Simulation summary

HSE06 predicts that chalcopyrite CuGaS2 has a highest zone-center phonon frequency of the computed cell of 364.0 cm-1.
MACE-MPA-0 (machine-learned potential) predicts that TiIn3 (I4/mmm) has a lowest zone-centre optic mode frequency (negative when imaginary) of 72.45 cm-1.
HSE06 gives BaGa2Se4 (Cccm) a crystal density of 4.755 g/cm^3, a nearest-neighbor distance averaged over all atoms of 2.553 Å, a lattice parameter a of 6.312 Å, a lattice parameter b of 11.42 Å, a lattice constant c of 11.48 Å and a Se–neighbour distance averaged over the 2 closest atoms of 2.426 Å. In experiments on it, the density is 4.78 g/cm³ (SrAl2Se4 type, directly measured density).
PBE0-1/3 gives Fr2TlGaCl6 (Fm-3m) (remark: without LO-TO splitting) a highest-frequency Γ mode without LO–TO splitting of 292 cm-1.
MS-B86bl gives CaPtPb2O6 (Cmmm) a formation energy per atom of -1.11 eV per atom.
SevenNet-0 (machine-learned potential) gives Ni6Zn2N (P4/mmm) a mean atomic volume of 11.0 A^3/atom.
HSE06 predicts that Rh2O3(II)-type Ga2O3 (+2% [001] uniaxial strain, lateral dimensions fixed) has a calculated minimum vertical band gap of 4.244 eV, a strain energy of 4.298 meV per atom and a σ (uniaxial, tension positive) of 7.066 GPa. In the lab, unstrained Ga2O3 (β, C2/m) shows a smallest direct gap of 4.9 eV (ARPES).
PET-OMAD-S (machine-learned potential) gives ordered Cd0.2Zn0.8Te (Imm2) a lowest zone-centre optic mode frequency (negative when imaginary) of 37.17 cm-1, a Tr(κ_L)/3 at room temperature of 7.219 W/m-K and an average κ_L at room temperature (isotopically pure) of 7.380 W/m-K.
PBEsol gives Ga6ScAlO12 (R-3) a hole effective mass (harmonic mean over directions) of 2.278 m_0, a VRH shear modulus G of 73.92 GPa, a VRH Young's modulus of 197.8 GPa, an elastic tensor component C11 of 301.3 GPa, an elastic tensor component C12 of 147.2 GPa and an elastic tensor component C13 of 162.1 GPa.
PBEsol gives PbB2SnO6 (R-3) a mean atomic volume of 12.1 A^3/atom.
HSE12 predicts that Mg2VO3 (C2/m) has an electron effective mass m* of 0.38 m_0.
PBEsol predicts that Ta2Li (P2_1/m) has an incompressibility of 80 GPa.
optB86b-vdW predicts that VMo2Co9 (P-3m1) (remark: doubtful: it includes the strain energy of another functional's geometry) has a mixing enthalpy with respect to Pm-3m VCo3 and Pm-3m MoCo3 of 0.569 meV per atom.
MACE-MPA-0 (machine-learned potential) gives Mn2AlPd9 (P-3m1) a mean atomic volume of 15.2 A^3/atom.
PET-MAD-S 1.6 (machine-learned potential) predicts that HfVAl2 (I4/mmm) (remark: without LO-TO splitting) has a highest-frequency Γ mode without LO–TO splitting of 312 cm-1.
HISS gives Mg2HgZn5Se8 (P3m1) a mean atomic volume of 24.3 A^3/atom.
HSE06 predicts that TiRh5 (Cmmm) (-1% uniaxial strain parallel to [001]) (remark: without LO-TO splitting) has a highest-frequency Γ mode without LO–TO splitting of 271 cm-1.
HSE12 gives Mg2LaAs2 (P-3m1) a mean atomic volume of 24.0 A^3/atom.
r²SCAN+D3(BJ) gives Y2In2AlN5 (R-3m) (+3% shear strain between [0001] and [11-20]) a calculated bandgap of 1.81 eV.
PBEsol predicts that BeZnS2 (R3m) (-1.6% biaxial strain in the (0001) plane) has a strain energy of 5.371 meV per atom and an average in-plane stress (tensile positive) of -2.987 GPa.
PBEsol+U gives LiHfNO (Pmmn) an electron effective mass m* of 0.56 m_0.
r2SCAN gives chalcopyrite AgAlSe2 (I-42d) (-1% uniaxial strain parallel to [001]) a strain energy of 0.211 meV per atom and a σ (uniaxial, tension positive) of -0.278 GPa.
r²SCAN+D3(BJ) predicts that Rb2TiBr2Cl4 (I4/mmm) (remark: doubtful) has a hole effective mass (harmonic mean over directions) of 1.264 m_0.
PBEsol+D3(BJ) gives AgCu2 (P6_3/mmc) a density of electronic states g(E) within roughly 0.2 eV on either side of the Fermi level of 0.281 states/eV per atom.
rVV10 gives Ga3Al3TeSe2S3 (P31m) (under biaxial strain of +1% in the (0001) plane) a calculated minimum vertical band gap of 0.919 eV.
HISS gives In2Ga2AlSb5 (I-4m2) a calculated minimum vertical band gap of 1.168 eV and a hole effective mass (harmonic mean over directions) of 0.129 m_0.
r2SCAN gives NbAuAl (P63/mmc) a mean atomic volume of 16.7 A^3/atom.
r2SCAN gives MgPtAs (F-43m) (remark: without LO-TO splitting) a highest-frequency Γ mode without LO–TO splitting of 264 cm-1.
PBEsol gives MgCdSi2SbAs3 (P1) an incompressibility of 60 GPa.
PBEsol predicts that SrNi4O8 (R-3m) has a mean atomic volume of 12.5 A^3/atom.
HLE16 gives SbTaO4 (I4_1/a) a ⟨ε_∞⟩ of 6.248, a direction-averaged n(0) of 2.500 and a signed birefringence (n_ε − n_ω) of -0.168. As measured, SbTaO4 (stibiotantalite, Pna21) has a refractive index of 2.345 (at 589 nm, least principal value) and a size of the birefringence of 0.08 (single crystal, at 589 nm).
LDA predicts that Ga3PSb2 (P3m1) has a density of electronic states g(E) within roughly 0.2 eV on either side of the Fermi level of 0.050 states/eV per atom.